Simulation summary

Q: What does r2SCAN meta-GGA give for Cu2TeS (Pca2_1)?
A: The volume is 18.6 Å^3/atom.